Simulation summary

adsorbate-free NiAl(110), ordered monolayer of the phosphonic acid C12H24F3O3P (R-PO(OH)2 → RPO3H* + ½ H2, R = 12,12,12-trifluorododecyl), molecular coverage 3.46 nm⁻², 2 per periodic cell by optB88-vdW on rev-vdW-DF2 geometries (remark: not checked against measurements) -> per-molecule reaction energy ΔE_r (from the uncoated surface and gaseous reactant, ΔE_r < 0 favorable) -3.82 eV
3C-SiC (space group F-43m), Fe on C's site, charge +3, 3 unpaired electrons, Fe relaxed off the site, like an interstitial beside a vacancy, no free-carrier scattering by PBEsol (partly with r2SCAN force constants) + T-matrix and Boltzmann transport (remark: the same calculation in r2SCAN missed its lab check on dopants that give free carriers; the defect's scattering is probably a little low; leaves out scattering by the defect's spin or reorientation; may not be converged in the phonon mesh; from a small supercell, whose images affect the defect strongly) -> n_defect for a 10% reduction in κ_L at 300 K 1.9e+18 cm^-3, n_defect for a 50% reduction in κ_L at 300 K 3.2e+19 cm^-3